First-principles data

1. Cu$_2$HfSSe$_2$ (C2/m, #12), uniaxial [010] strain of +2.4%: r²SCAN calculated band gap 0.96 eV
2. BaSrScFeO6 (F-43m, no. 216): GGA-PBEsol (remark: not the ground state) calculated band gap 0.15 eV
3. CBr$_4$N$_2$S$_3$ (Pna2$_1$, #33), P = 2 GPa: HISS calculated band gap 2.47 eV
4. Pt$_5$Al$_7$ (Amm2, #38), at the lattice parameters of Ag$_5$Al$_7$: HSE12 calculated band gap 0.00 eV
5. AgAuSnO2 (C2/c): HSE calculated band gap 1.59 eV
6. AgAlPbS$_4$ (C2, #5): HSE calculated band gap 1.08 eV
7. TiWAl$_{10}$ (P312, #149), ε$_{biax}$ = +1.5% in the (0001) plane: HSE calculated band gap 0.00 eV
8. KC$_2$N$_2$I (C2/m, #12): WC calculated band gap 4.50 eV
9. monoclinic AlNbO$_4$, shear strain of +1.5% between the [100] and [010] directions: DD-RSH-CAM calculated band gap 6.81 eV
10. Zr$_3$Pt$_4$Sb$_4$ (I$\bar{4}$2m, #121): HISS calculated band gap 1.66 eV
11. GeCu$_2$O$_4$ (C2/c, #15), ε$_{biax}$ = -1.5% in the (110) plane: PBEsol+DMFT calculated band gap 3.42 eV
12. PbSnTe$_2$ (P4/mmm, #123): HSEsol calculated band gap 0.30 eV
13. W$_2$Ta$_2$C$_3$ (C2/m, #12): GGA-PBEsol calculated band gap 0.00 eV
14. Lu$_5$FeAg$_4$ (P4/mmm, #123): HSE calculated band gap 0.00 eV
15. TiPt3 (Pmmn), on the lattice of TiAu3: GGA-PBEsol calculated band gap 0.00 eV
16. SrPb$_2$Br$_6$ (R$\bar{3}$m, #166): HSE calculated band gap 3.33 eV